Simulation summary

With r2SCAN+U, we obtain for La2Mn3O6 (space group P-1, triclinic) a computed smallest valence-to-conduction band separation at the same k-point of 1.42 eV.